First-principles data

gas-phase proton-transfer reaction SiH2Cl2 + HCOOH → SiH2ClOCHO + HCl by PBE0-D3(BJ)//ωB97X-D3(BJ) (remark: the same calculation in ωB97M-V missed its lab check on activation energies) => activation enthalpy at 298 K (from separated reactants, singlet path) 55.7 kJ/mol
Ge(001)-(2×1)-H surface, reaction PH3(g) + H* → PH2* + H2(g) (exchange with a surface group; the two bonds swap partners) at a surface Sn atom next to Ge, 2.56 nm² simulation cell by transition-state theory on HSE06-D3(BJ)//r2SCAN+rVV10 (remark: not checked against measurements) => log10 of the rate of crossing the barrier in s⁻¹ (from the gas at 1 Torr, per free site, 300 °C) -10.1, log10 of the rate of crossing the barrier in s⁻¹ (from the gas at 1 Torr, per free site, 400 °C) -8.1, log10 of the rate of crossing the barrier in s⁻¹ (from the gas at 1 Torr, per free site, 500 °C) -6.6, log10 of the rate constant of crossing the barrier in s⁻¹ (from the adsorbed state, 300 °C) -3.1, log10 of the rate constant of crossing the barrier in s⁻¹ (from the adsorbed state, 400 °C) -0.9, log10 of the rate constant of crossing the barrier in s⁻¹ (from the adsorbed state, 500 °C) 0.7
[CrF(H2O)5]²⁺(aq) ⇌ [CrF(OH)(H2O)4]⁺(aq) + H⁺(aq) by ωB97M-V/SMD//B3LYP-D4 with no outer waters and a literature proton hydration energy (remark: this method missed its lab check; the method's mean absolute error on like measurements is 4.1 log units) => pKa at 25 °C -0.6, standard Gibbs energy of reaction at 25 °C -3.6 kJ/mol
gas-phase oxidative addition Ir(hfac)(CO)2 + H2 → IrH2(hfac)(CO)2, hfac: hexafluoroacetylacetonate by r2SCAN-D4//ωB97X-D3(BJ) (remark: the same calculation in ωB97M-V missed its lab check on activation energies) => activation enthalpy at 298 K (from separated reactants, singlet path) 87.8 kJ/mol
the aqueous reaction HF + Ti(OH)3(OTiF3) → TiF4 + Ti(OH)4, undissociated molecules at 1 mol/L in pure water, no explicit solvent by ωB97M-V/C-PCM//B3LYP-D4 (remark: checked against only a few measurements) => Gibbs energy of reaction at 25 °C -6.7 kJ/mol
amorphous ternary oxide containing indium and zinc in a mole ratio of 1 to 1, In atom (with a share of the trapped electrons; neighbours O at 2.21, 2.27, 2.36 and 2.41 Å; nearest metal Zn at 2.82 Å; 1.48 Å from the defect) at an O vacancy (charge 0; the missing O was bonded to 1 In and 3 Zn; nearest metals In at 1.5 Å, Zn at 1.7 Å, Zn at 2.4 Å, Zn at 2.4 Å and In at 3.4 Å) by LAK on r2SCAN geometries (remark: such values missed their lab check, which had only other elements; a learned potential made the glass) => quadrupole coupling C_Q of ¹¹⁵In -217 MHz, field-gradient asymmetry η 0.34
orthorhombic NaPd3Si2 (Imm2), lattice parameters ordered b > a > c by r2SCAN => lattice constant a 7.058 Å, lattice constant b 9.746 Å, lattice constant c 5.696 Å
Cl-adsorbed Mo(100) (θ = 1.3 Cl/nm², initially adsorbate-free surface), reaction Cl(g) → Cl(surface), in-plane supercell area: 0.79 nm2 by r2SCAN+rVV10 (remark: this method missed its lab check; a rebuilt layer, which a real surface needn't reach; r2SCAN+rVV10's magnetism here may be an artefact) => mean reaction energy (from zero up to this coverage) -4.77 eV
isolated neutral P–W atom pair, lowest state found, impact parameter b = 0, vs. Ecm by scalar-relativistic LDA (remark: not checked against measurements; lacks spin-orbit coupling, which matters here) => distance of closest approach (at 1 eV) 1.627 Å, distance of closest approach (at 3 eV) 1.580 Å, distance of closest approach (at 10 eV) 1.467 Å, distance of closest approach (at 30 eV) 1.285 Å, distance of closest approach (at 100 eV) 1.033 Å, distance of closest approach (at 300 eV) 0.803 Å
interstitially B-doped (011) twin boundary in MnP-type NiSi, 1.51 solutes per nm² of boundary by r2SCAN + Landauer transport (remark: this method missed its lab check on pure metals' clean boundaries; may not be converged) => specific resistance added to the clean boundary's 0.050 fΩ m², specific resistance 1.89 fΩ m², mean electron reflection probability 51.6 %, Landauer conductance per area 0.2726 ×10¹⁵ S/m²
hydroxylated α-Al2O3(0001) surface with 15.3 bridging OH groups per nm², O atom (in AlHO; bonded to H and Al) of the adsorbed product of the step (O)2AlMe* + H2O → (O)2Al(OH)* + CH4 (earlier: AlMe3 monomer binds at O-H and loses Me as CH4, then the grafted group loses Me as CH4 to another O-H), surface coverage 0.73 nm⁻² by r2SCAN+rVV10 (remark: the product may have lower forms) => bond length O-H 0.95 Å, bond length O-Al 1.70 Å, height above the adsorbate-free surface's top heavy atom 2.7 Å
YAG (yttrium aluminum garnet), gallium-for-yttrium substitution (Ga_Y), each chemical potential set to the energy per atom of the pure element by HSE06 (remark: a hybrid suits this metal reservoir poorly; not checked against measurements) => formation energy with Fermi level in mid gap 6.47 eV, most stable charge with Fermi level in mid gap 0.00 e, formation energy with Fermi level at valence band top (charge +3) 5.04 eV, formation energy with Fermi level at valence band top (charge +2) 5.09 eV, formation energy with Fermi level at valence band top (charge +1) 5.65 eV, formation energy with Fermi level at valence band top (charge 0) 6.47 eV
amorphous In-Ga-Zn-O (In:Ga:Zn = 5:1:3), Zn atom (bonded to 4 O; 3.20 Å from the defect) at an O vacancy (charge +2; the missing O was bonded to 3 In and 1 Zn; nearest metals Zn at 2.1 Å, In at 2.5 Å, In at 2.8 Å, In at 2.9 Å and Zn at 3.2 Å) by r2SCAN (remark: such values missed their lab check; a learned potential made the glass; includes a lasting rearrangement of the glass) => quadrupole coupling C_Q of ⁶⁷Zn -7.9 MHz, field-gradient asymmetry η 0.77
elementary step Al(C2H5)3* + TiCl4* → Al(C2H5)3Cl* + TiCl3* on the Al-terminated (110) surface of γ-TiAl by RPBE//rev-vdW-DF2 => activation barrier from the separately adsorbed reactants 0.94 eV
initially clean TiN(100) after O-for-N substitution at 11.2 nm⁻², removal of one surface atom as Ti(g), in-plane supercell area: 0.71 nm2 by rev-vdW-DF2//r2SCAN+rVV10 (remark: not checked against measurements; an upper bound; r2SCAN+rVV10's magnetism here may be an artefact; the slab may be too thin) => removal energy (at the easiest site found, with any ligands taken from the surface) 5.45 eV
monoclinic zirconium dioxide (P2_1/c), interstitial zirconium (Zr_i), charge -1, spin 1/2, about C1 symmetry, nucleus: Zr with 6 O at 2.13 to 2.48 Å and 2 Zr at 2.63 to 2.67 Å, part of the defect, 2.67 Å from the atom with the most spin by PBEsol on HSE06 geometries (remark: hardly checked against measurements for such a metal; the orbital term is left out, and may be large; the isotropic part lacks core polarization) => axial ⁹¹Zr hyperfine coupling b (A∥ = a + 2b) -23.9 MHz
H-terminated Si(100)-(2×1) (one H per dimer atom), F atom (in F4S, which has no bond to the surface; bonded to S; F-S 1.68 Å; one of 2 alike) of reacted SF6 (split into F4S (with no bond to the surface) and 2 × F (on Si)), surface coverage 0.85 nm⁻² by r2SCAN ΔSCF on r2SCAN+rVV10 geometries (remark: not checked against measurements; other products may be lower; less sure, as electrons probably drifted into a level that the hole pulls down) => core-level F 1s binding-energy shift (relative to F bonded to S in gaseous SF6) -4.35 eV, final-state (screening) part of the F 1s shift (relative to F bonded to S in gaseous SF6) -2.44 eV
cubic trimolybdenum silicide (Pm-3n), interstitial oxygen (O_i) by LAK + defect scattering theory (remark: not checked against measurements) => residual resistivity in the dilute limit 13.9 μΩ cm per at.%
aqueous cleavage of the Si-C bond of Si(OH)3-CH2Cl (a cluster model of a low-k film, as made or after a plasma) by HF2⁻, associative attack at 1 molar etchant, with 3 more water molecules included explicitly by LC-ωPBE-D3(BJ)/SMD//B3LYP-D4 (remark: this method missed its lab check) => Gibbs energy of the reactant complex relative to the separated reactants (25 °C) 12.3 kJ/mol, Gibbs energy of the first transition state relative to the separated reactants (Si-F forms and H transfer, 25 °C) 58.4 kJ/mol, Gibbs energy of the intermediate relative to the separated reactants (adduct, 25 °C) 41.1 kJ/mol, Gibbs energy of the second transition state relative to the separated reactants (Si-C breaks and 3 H transfers, 25 °C) 148.4 kJ/mol, Gibbs energy of the product complex relative to the separated reactants (25 °C) -84.9 kJ/mol
gas-phase reaction Ag(NEt2) → Ag + NEt2 by ωB97M(2)//PBE0-D3(BJ) (remark: not checked against measurements) => bond dissociation enthalpy at 298 K 132.8 kJ/mol
homogeneous gas reaction in which MoO2I2 and Al(CH3)3 swap ligands to yield MoO2(CH3)I and Al(CH3)2I by transition-state theory with Eckart tunneling on ωB97M-V//ωB97X-D3(BJ) (remark: not checked against measurements; overstated, as the saddle lies below the reactants) => log10 of the reaction probability per collision (100 °C, high-pressure limit) -2.3, log10 of the reaction probability per collision (200 °C, high-pressure limit) -3.2, log10 of the reaction probability per collision (300 °C, high-pressure limit) -3.7, log10 of the reaction probability per collision (400 °C, high-pressure limit) -4.0
rock salt Al0.67Sc0.33N with B on 12.5% of the cation sites, stress-free, one quasi-random Al26Sc16B6N48 cell by r2SCAN+rVV10 => effective coordination number of N 3.8, mean bond length of N 1.873 Å
Y adatom on free-standing 1H-MoSe2 monolayer with a Mo monovacancy by HSE06+rVV10 on r2SCAN+rVV10 geometries (remark: not checked against measurements; a trap on the path costs more to leave; leaving the opening costs more; this method shows no barrier at that structure) => barrier to pass through the sheet from where it lands -0.02 eV
Ru(0001), with a quarter layer of O in hcp hollows (2×2), reaction Ru(EtCp)2 → Ru(EtCp)* + EtCp* (Ru(EtCp)2 = bis(ethylcyclopentadienyl)ruthenium), 1.01 nm² cell by rev-vdW-DF2//r2SCAN+rVV10 (remark: r2SCAN+rVV10 missed its lab check on barriers; a structure isn't fully relaxed; crowded by its periodic images; the saddle may be that of another motion) => activation barrier (from the adsorbed state) 1.76 eV